Simulation summary

pristine Si(100) in the p(2×2) asymmetric-dimer structure, recoil ejection of Si from the surface, kick along the outward normal to the Si atom, which has 3 Si-Si bonds to the surface and is outermost, 1.18 nm² cell at 0 K, one trajectory after a recoil of 8.431 eV by r²SCAN molecular dynamics → highest force resisting the escape of Si from the surface 3.64 eV/Å, outward z-displacement of Si at max. force 1.16 angstrom, emission angle with respect to the normal at the moment the silicon escapes the surface 33 degrees, tangential kinetic energy of the silicon atom as it breaks free of the surface 0.35 eV, slab KE as Si clears the surface 0.36 eV, maximum atomic displacement in the slab as the Si atom clears the surface 1.07 angstrom